Computed values

| Compound | System | Method | Remark | ¹⁷O QCC (C_Q) [MHz] |
|---|---|---|---|---|
| amorphous phase of In-Ga-Zn-O with 1:3:2 cation stoichiometry | O atom (bonded to 1 In and 2 Ga at 1.82 to 2.15 Å), non-defective cell, melt-quench realization 7 | HSE06 on r2SCAN geometries | such values missed their lab check; a learned potential made the glass | 5.90 |
| amorphous InGaZnO4 of low density (5.24 g/cm³) | O atom (bonded to 3 In; 3.97 Å from the defect) at interstitial H (charge -1; as a hydroxyl; nearest metals Zn at 2.4 Å, In at 2.6 Å, In at 3.0 Å, Ga at 3.2 Å and Ga at 3.2 Å) | LAK on r2SCAN geometries | such values missed their lab check; a learned potential made the glass; metals trap two of the electrons, and in HSE06 such forms are almost never as stable as charge +1; includes a lasting rearrangement of the glass | 5.05 |